## TiNbW2Al12 (Pmmm)
r²SCAN+SOC results
average DOS within approximately ±0.4 eV of the Fermi level: 0.328 states/eV per atom

## Ti₄Ru₅Al (P4/mmm, tetragonal), Hf on the Ti site (14-fold site), Hf doping level: 12.5%
DFT-HSE06 results
average DOS within approximately ±0.4 eV of the Fermi level: 0.193 states/eV per atom

## Fe₄NiAl₅ (P4/mmm, tetragonal), Pt on the Ni site, sublattice concentration 1/4
DFT-r2SCAN results
remark: doubtful
average DOS within approximately ±0.4 eV of the Fermi level: 0.491 states/eV per atom
spin polarization near EF: -34.20 %
cell spin magnetic moment: 13.52 μB
largest local magnetic moment (spin contribution): 2.563 μB

## Ba₂AgIn₃Sn₄ (P-4m2, tetragonal)
BEEF-vdW results
average DOS within approximately ±0.4 eV of the Fermi level: 0.391 states/eV per atom